Calculated properties

Compound; Case; Functional; Average Bader charge per Mn atom [e]; Average Bader charge per Zr atom [e]; Average Bader charge per O atom [e]
Mn-substituted Pbca ZrO2 (antipolar orthorhombic), Mn/(all cations) = 3.12%, compensating O vacancy site fraction = 1.56%; no applied stress, one SQS realization with cell contents Zr31MnO63; r2SCAN+rVV10; 1.51; 2.69; -1.35